At the DFT (PBEsol) level, the (0 0 1) surface plane of Na4IrO4 (sodium iridium oxide) (space group I4/m) (9.4 Å slab) shows a mean distance to the nearest neighbour of 2.078 Å, a distance between the film's outermost nuclei of 7.065 Å and a shortest distance between two atoms of 1.911 Å.

According to DFT (PBE), a neutral hafnium self-interstitial in Hf3NbO8 (hafnium niobium oxide) (space group Pmm2) (cell size N_atoms = 24) has a largest shift of a host atom of 0.242 Å.

At the DFT (PBE) level, the (1 1 0) surface plane of orthorhombic tridymite (silicon dioxide) (space group C2221) (13.2 Å slab) shows an electron affinity of 4.9 eV. In the lab, SiO2 (amorphous) shows an electron affinity of 0.9 eV (298 K).

At the MACE-MPA-0 (machine-learned potential) level, MoGeSi (space group Pnma) shows a bulk modulus of 191 GPa.